{"compound": "BaCuAs", "space_group": "P213", "system": "La substituting for Ba, 1 in 16", "method": "DFT-PBEsol", "substitution energy E_sub [eV]": 0.28}
{"compound": "In2Ga3Al3P8", "space_group": "#6", "system": "Cd-on-In substitution (site 1 of 2), 1/4 substitution", "method": "r2SCAN+SOC", "remark": "doubtful: it includes the strain energy of another functional's geometry", "substitution energy E_sub [eV]": 1.19}
{"compound": "SnSe (stannous selenide)", "space_group": "#139", "system": "Bi-on-Se substitution, 1/18 substitution", "method": "DFT (r2SCAN)", "substitution energy E_sub [eV]": 1.68}
{"compound": "Ag2CuSiS4", "space_group": "#82", "system": "Al-on-Si substitution, 1/4 substitution", "method": "hybrid DFT (HSE06)", "substitution energy E_sub [eV]": 0.16}
{"compound": "Mg3RhPd2Ga3", "space_group": "#189", "system": "Ca-on-Mg substitution, 1/9 substitution", "method": "DFT-PBEsol", "remark": "doubtful: it relaxed to a cell whose proportions differ from the given one's by over 8%", "substitution energy E_sub [eV]": -0.01}
{"compound": "TaNbO5", "space_group": "#5", "system": "Cl-on-O substitution (site 1 of 6), 1/20 substitution", "method": "SevenNet-0+D3(BJ) (machine-learned potential)", "substitution energy E_sub [eV]": 2.98}
{"compound": "M'-gadolinium orthotantalate", "system": "Co-on-Ta substitution, 1/4 substitution", "method": "hybrid DFT (HSE06)", "remark": "doubtful: it includes the strain energy of another functional's geometry", "substitution energy E_sub [eV]": 10.08}
{"compound": "Ni2AgIn", "space_group": "#187", "system": "Hg-on-Ag substitution (site 2 of 3), 1/9 substitution", "method": "OFR2", "remark": "doubtful: it includes the strain energy of another functional's geometry", "substitution energy E_sub [eV]": -0.45}
{"compound": "Ir2Ga9", "space_group": "#7", "system": "Ge-on-Ga substitution (site 4 of 9), 1/36 substitution", "method": "DFT-PBEsol", "substitution energy E_sub [eV]": 0.24}
{"compound": "PtPd2Al", "space_group": "#140", "system": "Ga-on-Pt substitution, 1/8 substitution", "method": "PET-OMat-S (machine-learned potential)", "substitution energy E_sub [eV]": -0.47}
{"compound": "ScInS3", "space_group": "#9", "system": "P-on-S substitution (next to 2 In and 1 Sc), 1/18 substitution", "method": "DFT (LDA)", "remark": "doubtful: it includes the strain energy of another functional's geometry", "substitution energy E_sub [eV]": 2.61}
{"compound": "β-dimagnesium silicate", "system": "Bi-on-Mg substitution (site 1 of 3), 1/8 substitution", "method": "DFT (LDA)", "remark": "doubtful: it includes the strain energy of another functional's geometry", "substitution energy E_sub [eV]": 8.29}
{"compound": "beta-molybdenum digermanide", "system": "La-on-Mo substitution, 1/9 substitution", "method": "r2SCAN+SOC", "substitution energy E_sub [eV]": 2.41}
{"compound": "ScGaAlN3", "space_group": "#186", "system": "O-on-N substitution (next to 3 Al and 1 Sc), 1/18 substitution", "method": "SevenNet-0 (machine-learned potential)", "substitution energy E_sub [eV]": -2.64}
{"compound": "delafossite LaCuO2", "space_group": "R-3m", "system": "Ge substituting for Cu, 1 in 8", "method": "r2SCAN+D3(BJ)-ATM", "substitution energy E_sub [eV]": 0.51}
{"compound": "TiIr2RhAl4", "space_group": "R-3m", "system": "In substituting for Al (8-fold site), 1 in 16", "method": "DFT (r2SCAN)", "remark": "not the ground state", "substitution energy E_sub [eV]": 1.66}
{"compound": "Ti2NbPd8", "space_group": "#2", "system": "Cu-on-Pd substitution (site 1 of 4), 1/24 substitution", "method": "BEEF-vdW", "remark": "doubtful: it includes the strain energy of another functional's geometry", "substitution energy E_sub [eV]": 0.62}
{"compound": "Mn11Si5", "space_group": "#221", "system": "As-on-Si substitution (site 1 of 3), 1/10 substitution", "method": "DFT-PBEsol", "remark": "doubtful: the cells may be in different spin or electronic states, so their differences needn't come from the stated change", "substitution energy E_sub [eV]": 1.21}
{"compound": "Ti2NbSi2", "space_group": "P4/mbm", "system": "Mn substituting for Ti, 1 in 12", "method": "SevenNet-0 (machine-learned potential)", "substitution energy E_sub [eV]": 1.30}
{"compound": "Fe3Al2Si3", "space_group": "#2", "system": "Sb-on-Si substitution (6-fold site), 1/12 substitution", "method": "DFT (r2SCAN)", "remark": "doubtful", "substitution energy E_sub [eV]": 1.90}
{"compound": "Al (aluminium)", "space_group": "#139", "system": "substitutional Pb impurity, 1/36 substitution", "method": "DFT (r2SCAN)", "substitution energy E_sub [eV]": 1.80}
{"compound": "Rb2CdPb", "space_group": "Cmcm", "system": "In substituting for Pb, 1 in 8", "method": "PET-OMat-S (machine-learned potential)", "substitution energy E_sub [eV]": 0.46}
{"compound": "Ba2SrCaTe4", "space_group": "#10", "system": "Sb-on-Te substitution (next to 3 Ba, 2 Ca and 1 Sr), 1/16 substitution", "method": "SevenNet-l3i5 (machine-learned potential)", "substitution energy E_sub [eV]": 1.93}
{"compound": "La2PbSnO6", "space_group": "#146", "system": "N-on-O substitution (3-fold site), 1/24 substitution", "method": "DFT-PBEsol", "substitution energy E_sub [eV]": 4.64}
{"compound": "In5GaP5Sb", "space_group": "#25", "system": "Si-on-P substitution (site 3 of 5), 1/20 substitution", "method": "DFT (r2SCAN)", "substitution energy E_sub [eV]": 1.69}
{"compound": "Sr3Mg2Cu2As4", "space_group": "#164", "system": "Ca-on-Mg substitution, 1/8 substitution", "method": "DFT (r2SCAN)", "substitution energy E_sub [eV]": -0.06}
{"compound": "stannite-type copper zinc tin sulphide", "system": "Fe-on-Zn substitution, 1/4 substitution", "method": "DFT (r2SCAN)", "substitution energy E_sub [eV]": 0.75}
{"compound": "RhAl3", "space_group": "P63/mmc", "system": "Si substituting for Al (3-fold site), 1 in 24", "method": "PET-OMat-S (machine-learned potential)", "substitution energy E_sub [eV]": 0.77}
{"compound": "Y8C3NSe4", "space_group": "#166", "system": "Te-on-Se substitution (site 1 of 2), 1/8 substitution", "method": "r2SCAN+D3(BJ)-ATM", "remark": "doubtful: it includes the strain energy of another functional's geometry", "substitution energy E_sub [eV]": 1.62}
{"compound": "Sc4As3Te", "space_group": "#65", "system": "Lu-on-Sc substitution (next to 5 As and 1 Te), 1/16 substitution", "method": "DFT (r2SCAN)", "substitution energy E_sub [eV]": -0.15}
{"compound": "ordered K2.5Li0.5Sb", "space_group": "#166", "system": "Mg-on-Li substitution, 1/4 substitution", "method": "SevenNet-0 (machine-learned potential)", "substitution energy E_sub [eV]": 0.13}
{"compound": "AlB2-type yttrium disilicide", "system": "Ge-on-Si substitution, 1/16 substitution", "method": "WC", "remark": "doubtful: it includes the strain energy of another functional's geometry", "substitution energy E_sub [eV]": 0.14}